DFT results

| crystal | symmetry | case | functional | result | measured |
|---|---|---|---|---|---|
| Ra2HgP2 | Ibam | - | r²SCAN+rVV10 | mass density 7.24 g/cm3; formation energy with respect to competing phases 73 meV per atom; cohesive energy of the solid 3.06 eV/atom | - |
| LaOS | Cmce | - | r²SCAN | mass density 5.29 g/cm3; formation energy with respect to competing phases -2 meV per atom; cohesive energy of the solid 6.14 eV/atom | - |
| RhYTe | F-43m | - | r²SCAN+rVV10 | mass density 7.81 g/cm3; formation energy with respect to competing phases -51 meV per atom; cohesive energy of the solid 5.47 eV/atom | - |
| SnInIr | P4/nmm | - | GGA-PBEsol | mass density 11.15 g/cm3; total density of states (TDOS) at EF 0.52 per eV per atom | - |
| BiRhLa | Pnma | - | GGA-PBEsol | mass density 10.47 g/cm3; total density of states (TDOS) at EF 1.01 per eV per atom | - |
| MgTl2S2 | Ibam | - | r²SCAN+rVV10 | mass density 6.19 g/cm3; cohesive energy of the solid 3.35 eV/atom | - |
| LuNaO2 | C2/c | - | r²SCAN | mass density 7.42 g/cm3; formation energy with respect to competing phases -142 meV per atom; cohesive energy of the solid 5.83 eV/atom | - |
| Chevrel Mo6MgS8 | - | - | r²SCAN | mass density 5.20 g/cm3; cohesive energy of the solid 4.83 eV/atom; total density of states (TDOS) at EF 0.606 per eV per atom | - |
| Cs2S2 | Immm | - | r²SCAN+rVV10 | mass density 3.30 g/cm3; formation energy with respect to competing phases 12 meV per atom; cohesive energy of the solid 3.08 eV/atom | density = 3.83 g/cm³ |
| Cu2BaO2 | I41/amd | - | r²SCAN+rVV10 | mass density 6.08 g/cm3; formation energy with respect to competing phases 7 meV per atom; cohesive energy of the solid 4.76 eV/atom | - |
| BiHf2 | C2/m | - | r²SCAN+rVV10 | mass density 13.37 g/cm3; formation energy with respect to competing phases 41 meV per atom; cohesive energy of the solid 5.51 eV/atom; total density of states (TDOS) at EF 0.38 per eV per atom | - |
| Zn4SiPo6 | C222 | - | r²SCAN+rVV10 | mass density 7.30 g/cm3; formation energy with respect to competing phases 46 meV per atom; cohesive energy of the solid 2.54 eV/atom | - |
| YTeF | P4/nmm | - | r²SCAN | mass density 5.64 g/cm3; formation energy with respect to competing phases 98 meV per atom; cohesive energy of the solid 5.26 eV/atom | - |
| LiSi11BO24 | P1 | - | r²SCAN | mass density 1.55 g/cm3; formation energy with respect to competing phases 50 meV per atom; cohesive energy of the solid 6.36 eV/atom | - |
| CaAgSb | Pnma | - | GGA-PBE | mass density 5.89 g/cm3; formation energy with respect to competing phases 8 meV per atom; cohesive energy of the solid 3.08 eV/atom; total density of states (TDOS) at EF 0.02 per eV per atom | - |
| Cs2NaRhI6 | Fm-3m | - | r²SCAN+rVV10 | mass density 4.95 g/cm3; formation energy with respect to competing phases 50 meV per atom; cohesive energy of the solid 2.83 eV/atom | - |
| La2Pt6H | Fm-3m | no spin | r²SCAN | mass density 15.81 g/cm3; cohesive energy of the solid 5.69 eV/atom; total density of states (TDOS) at EF 0.156 per eV per atom | - |
| ThCu2Ba2Te5 | C2/m | - | r²SCAN+rVV10 | mass density 6.69 g/cm3; formation energy with respect to competing phases -15 meV per atom; cohesive energy of the solid 4.48 eV/atom | - |
| Pt2Ge | Fm-3m | - | r²SCAN | mass density 15.50 g/cm3; cohesive energy of the solid 5.47 eV/atom; total density of states (TDOS) at EF 0.715 per eV per atom | - |
| ThSi2-type barium digermanide | - | - | GGA-PBE | mass density 5.45 g/cm3; formation energy with respect to competing phases 26 meV per atom; cohesive energy of the solid 3.64 eV/atom; total density of states (TDOS) at EF 0.40 per eV per atom | density = 5.6 g/cm³ (alpha-ThSi2 type, high-pressure phase, measured density) |
| Zn2Rh4Cs3As6 | I4/mmm | - | r²SCAN+rVV10 | mass density 6.43 g/cm3; formation energy with respect to competing phases 0 meV per atom; cohesive energy of the solid 3.80 eV/atom; total density of states (TDOS) at EF 0.23 per eV per atom | - |
| PdMgLi | P4/nmm | - | r²SCAN | mass density 4.73 g/cm3; formation energy with respect to competing phases 63 meV per atom; cohesive energy of the solid 2.88 eV/atom; total density of states (TDOS) at EF 0.29 per eV per atom | - |
| Ir2KB2H | I4mm | - | r²SCAN | mass density 8.28 g/cm3; cohesive energy of the solid 5.35 eV/atom; total density of states (TDOS) at EF 0.09 per eV per atom | - |
| LaCaSi | P63/mmc | - | r²SCAN | mass density 4.25 g/cm3; formation energy with respect to competing phases 136 meV per atom; cohesive energy of the solid 4.05 eV/atom; total density of states (TDOS) at EF 0.64 per eV per atom | - |